Simulation summary

We ran r2SCAN+SOC on Cd substituting for Cu in orthorhombic Pt3AgCu2Al2 intermetallic in Pmmm, orthorhombic (1 in 8) and found that its density of states within about 0.4 eV of the Fermi level is 0.270 states/eV per atom.
When orthorhombic SrCd6ZnAg3 intermetallic in Amm2, orthorhombic is calculated with r2SCAN, the density of states within about 0.4 eV of the Fermi level is 0.382 states/eV per atom, the shear modulus (Hill average) is 11.83 GPa, the Young's modulus (Hill average) is 33.31 GPa, the energy of mixing from SrCd6Zn4 and SrCd6Ag4 in the P-6m2 structure is 1.362 meV/atom, the Poisson's ratio (Hill average) is 0.408 and the longitudinal speed of sound in a polycrystal is 3.109 km/s.
When orthorhombic NbCo intermetallic in Pmma, orthorhombic is calculated with PBEsol, the density of states within about 0.4 eV of the Fermi level is 1.109 states/eV per atom.
We ran r2SCAN on tetragonal Mg5CuZn4 intermetallic in P4/mmm, tetragonal and found that its density of states within about 0.4 eV of the Fermi level is 0.269 states/eV per atom.